DFT results

r²SCAN run on U4FeGa12 [Im-3m] finished: rms displacement along one axis at 0 K (U) = 0.028 Å, rms displacement along one axis at 0 K (Fe) = 0.043 Å, rms displacement along one axis at 0 K (Ga) = 0.043 Å